Q: What does PET-MAD-S 1.6 (machine-learned potential) give for In2Ga4AlP7 (Imm2)?
A: The heat of formation is -0.49 eV per atom.

Task: estimate the r²SCAN result for Ba₂AlBiO₆ (Fm-3m).
Answer: heat of formation -2.45 eV per atom